First-principles data

r2SCAN run on Ru5Rh4 [I4/mmm, No. 139], on the lattice of Rh4Ni5 finished: nearest-neighbor distance averaged over all atoms = 2.569 angstrom, average Ru-site bond length (12 nearest neighbors) = 2.585 angstrom
r2SCAN run on CrRaF6 [R-3m, No. 166] finished: electronic DOS in a window of about ±0.2 eV centered on the Fermi energy = 0.655 states/eV per atom, spin polarization near E_F = 100 %, largest local spin magnetic moment μ_spin = 2.012 μ_B
HSE06 run on Sc2LiNaS4 [P3m1, No. 156], -4.5% biaxial strain in the (0001) plane, other dimensions held finished: calculated band-gap energy = 2.05 eV
rev-vdW-DF2 run on In5SbS9 [P31m, No. 157] finished: cell volume per atom = 23.3 Å³/atom
r2SCAN run on Sb [Im-3m, No. 229], at 4 GPa finished: unit-cell parameter a = 3.706 angstrom, density ρ = 7.944 g cm⁻³, nearest-neighbor distance averaged over all atoms = 3.210 angstrom, smallest first-neighbour distance of antimony = 3.210 angstrom, longest Sb bond length in the first coordination shell = 3.210 angstrom, (V − V_0)/V_0 = -5.225 %; vs measured: Sb (phase not stated) at ambient pressure: density = 6.691 g/cm³ (298 K, compressed)
r2SCAN run on In3BNAs3 [R3m, No. 160] finished: density ρ = 5.362 g cm⁻³, nearest-neighbor distance averaged over all atoms = 2.315 angstrom, unit-cell parameter a = 4.055 angstrom, lattice constant c = 38.75 angstrom, average B-site bond length (4 nearest neighbors) = 2.278 angstrom
PBEsol run on VRb2FrTe4 [I-42m, No. 121] finished: electron effective mass m* = 0.86 m_0
r2SCAN run on Cu2NaKTeSe [P-3m1, No. 164], +5.4% shear strain between [11-20] and [1-100] finished: calculated band-gap energy = 0.00 eV
r2SCAN run on rosiaite-type NiSb2O6, at 1.5 GPa finished: magnetic moment per atom = 0.22 μB/atom
LDA run on RuIr3Co4 [C2/m], spins parallel finished: largest local spin magnetic moment μ_spin = 0.952 μ_B
rev-vdW-DF2 run on NbZrI6 [P-31m, No. 162] (remark: doubtful: the cells may be in different spin or electronic states, so their differences needn't come from the stated change) finished: cell volume per atom = 35.6 Å³/atom
SevenNet-0 (machine-learned potential) run on Zr2SiGeO8 [Pmma, No. 51] finished: cell volume per atom = 11.0 Å³/atom
MACE-MPA-0 (machine-learned potential) run on In3Cu5Ni4 [P3m1, No. 156] finished: formation energy from the elements = -0.01 eV/atom
rMS-RPBEl run on CuAuPtSc [Pmmm, No. 47] finished: cell volume per atom = 15.9 Å³/atom
HSE06 run on CdCN2 [R-3m, No. 166], -2.4% biaxial strain in the (0001) plane finished: calculated direct gap E_g,dir = 3.812 eV, total energy per atom referenced to zero strain = 7.007 meV atom⁻¹, average in-plane normal stress (+ tensile, − compressive) = -3.415 GPa
r2SCAN run on ZnHg2Pb2Te5 [I-4m2, No. 119], on the lattice of Cd2Hg2ZnTe5 finished: calculated direct gap E_g,dir = 0.913 eV
r2SCAN run on SnIn2Co6Sb [P-6m2, No. 187] finished: electronic DOS in a window of about ±0.2 eV centered on the Fermi energy = 0.857 states/eV per atom, spin polarization near E_F = -61.38 %, largest local spin magnetic moment μ_spin = 1.805 μ_B
r2SCAN run on Ca5BaO6 [C2/m, No. 12], +3% biaxial strain in the (001) plane (remark: doubtful) finished: m_h* (harmonic average over directions) = 0.997 m_0
LDA run on Pd5Mn [Cmmm, No. 65] finished: magnetic moment per atom = 0.77 μB/atom
HSE06 run on NaCl-type SrS finished: calculated band-gap energy = 3.47 eV; vs measured: band gap = 4.3 eV (face-centred cubic)
HSE06 run on PbCd2Se2Te [P3m1, No. 156] finished: strong optical absorption onset E_onset at 10 μm⁻¹ = 2.234 eV, R at 589 nm = 28.29 %, index of refraction n for 589 nm light = 3.239, imaginary part of the refractive index at 589 nm = 0.310, index of refraction n for 193 nm light = 1.502, imaginary part of the refractive index at 193 nm = 1.570
PET-OMat-S (machine-learned potential) run on AlFe3SiGe [P4/mmm, No. 123] finished: formation energy from the elements = -0.29 eV/atom
HSE06 run on ZnPb5SeTe5 [P3m1, No. 156] finished: cell volume per atom = 32.7 Å³/atom
TM run on C26H12Cl4GaSe14 [P21/m, No. 11], on the lattice of C26H12Cl4GaS14 finished: electronic DOS in a window of about ±0.4 eV centered on the Fermi energy = 0.051 states/eV per atom